DFT results

We ran RPA@r²SCAN on Hf<sub>2</sub>V<sub>3</sub>Mn [R-3m] and found that its enthalpy of formation is -0.14 eV/atom.
When NbRu<sub>2</sub>Pt [P4/mmm] (+1.12% shear strain between [100] and [001]) is calculated with PBEsol, the density of electronic states g(E) within roughly 0.2 eV on either side of the Fermi level is 0.765 states/eV per atom, the ⟨v<sub>F</sub>⟩ is 4.623 10⁵ m/s, the strain energy E<sub>s</sub> is 1.309 meV per atom and the shear stress τ is 2.569 GPa.
When MgScZr [P3m1] is calculated with PBEsol (remark: doubtful), the ⟨v<sub>F</sub>⟩ is 2.118 10⁵ m/s.
We ran r²SCAN+rVV10 on CrGa<sub>2</sub>S<sub>4</sub> [P-3m1] and found that its net magnetization is 0.55 μB per atom.